Calculated properties

r2SCAN run on BaTiV₂O₈ in C2/m finished: theoretical maximum gap around the Fermi energy = 2.772 eV, theoretical electronic gap between occupied and empty levels = 2.772 eV
HSE06 run on BaMo2F8 in Immm, (010) surface, 12.5 Å film (remark: not the ground state) finished: ionization potential (IP) = 6.38 eV
r2SCAN+rVV10 run on MoFePt₁₄ in P4/mmm, V(Pt)⁰ center (site 4 of 5), simulation box of 32 atoms finished: density of states N(E) averaged over approximately E_F ± 0.4 eV = 0.949 states/eV per atom, degree of spin polarisation around E_F = 2.09 %, net μ_spin per cell = 9.447 μ_B, maximum local spin moment = 3.592 μ_B
LDA run on ZnAl₂SnO₆ in R3, Sb(Sn) center, substitution level 1/4 finished: net μ_spin per cell = 0.926 μ_B, maximum local spin moment = 0.438 μ_B
PBEsol+DMFT run on MgCoNi₂N in P2/m, O(N) center, substitution level 1/6 finished: largest paramagnetic-state d-shell local moment at long times = 0.912 μ_B, largest equal-time local magnetic moment of any d shell = 1.531 μ_B
r2SCAN run on YRhPdZn in F4̄3m, (1 1 0) surface plane, film thickness 9.1 Å (remark: doubtful) finished: density of states N(E) averaged over approximately E_F ± 0.2 eV = 0.454 states/eV per atom
HSE06+D3(BJ) run on BiGaSnTe in R3m (remark: doubtful) finished: theoretical E_gap = 0.28 eV
r2SCAN run on vacancy-ordered double perovskite Rb₂HfCl₆ in Fm3̄m, (1 1 1) surface plane, film thickness 17.5 Å finished: electron affinity (EA) = 2.59 eV
BEEF-vdW run on MgYAu4Zn2 in R-3m finished: density of states N(E) averaged over approximately E_F ± 0.2 eV = 0.384 states/eV per atom
PBEsol run on L12 MnNi₃, Mg(Mn) center, dopant: Mg, 25% finished: cell length a = 3.524 Å, average nearest-neighbor distance at the 12-coordinate dopant site = 2.523 Å, ΔV/V (per-atom volumes) = 1.727 %
r2SCAN run on Sc₃Cu₃Se₄S₂ in Cm finished: transverse acoustic velocity v_T in polycrystalline form = 2.664 km/s, elastic Debye temperature θ_D = 327.2 K
r2SCAN run on stannite Cu₂CdSnTe₄, Tl(Cd) center, substitution level 1/5 finished: cell length a = 6.277 Å, c lattice constant = 12.41 Å, average nearest-neighbor distance at the 4-coordinate dopant site = 2.967 Å, ΔV/V (per-atom volumes) = 1.094 %
PBEsol run on W₂CoNi in C2/m, (0 1 0) surface plane, film thickness 6.9 Å (remark: doubtful) finished: E_vac − E_F = 4.24 eV
HSE06 run on W2B in I4/mcm, Al substituting for W, 1 in 16 finished: substitution energy = 0.31 eV
TASK run on AlBNP in R3m, V(P)⁰ center, simulation box of 64 atoms (remark: doubtful: the moment doesn't fit the electron count, so bands are partly filled on this k-mesh) finished: net μ_spin per cell = 0.778 μ_B, maximum local spin moment = 0.149 μ_B
r2SCAN+rVV10 run on β-GaSe in P6₃/mmc, Ta(Se) center, substitution level 1/16 finished: net μ_spin per cell = 1 μ_B, maximum local spin moment = 0.618 μ_B
PBEsol+DMFT run on RuIr₂Co₉ in P6̄m2, Fe(Co) center (site 5 of 5), dopant: Fe, 11.1% finished: largest paramagnetic-state d-shell local moment at long times = 0.796 μ_B, largest equal-time local magnetic moment of any d shell = 2.002 μ_B
r2SCAN run on MgZn₂S₃ in P6₃mc, Cl(S) center (next to 3 Mg and 1 Zn), dopant: Cl, 16.7% finished: cell length a = 3.832 Å, c lattice constant = 20.07 Å, average nearest-neighbor distance at the 4-coordinate dopant site = 2.723 Å, ΔV/V (per-atom volumes) = 3.315 %
rVV10 run on Hf2ZrV2Se10 in C2/m finished: net spin moment = 0.15 μ_B/atom
HSE06 run on monoclinic LaTaO₄ in P2₁/c, Pb(Ta) center, dopant: Pb, 12.5% finished: theoretical maximum gap around the Fermi energy = 2.412 eV, theoretical electronic gap between occupied and empty levels = 1.919 eV, net μ_spin per cell = 1 μ_B, maximum local spin moment = 0.487 μ_B
vdW-DF-cx run on AlN in F-43m, Pd substituting for Al, 1 in 27 finished: net μ_spin per cell = 3 μ_B, maximum local spin moment = 1.171 μ_B
r2SCAN run on MgLaNi₂P₂ in P3̄m1, (112̄0) surface plane, film thickness 7.9 Å finished: avg. NN distance r_NN = 2.407 Å, slab thickness between the outermost nuclei = 6.038 Å, minimum interatomic distance = 2.229 Å
HISS run on Be₃N₂, (101̄0) slab, roughly 7 Å in thickness, outermost Be sites occupied by Mg finished: ionization potential (IP) = 3.91 eV
LDA run on Sc₅HfN₄, (100) slab, ~13 Å thick, indexed on the ordered crystal's axes, outermost Sc replaced by In finished: E_vac − E_F = 3.78 eV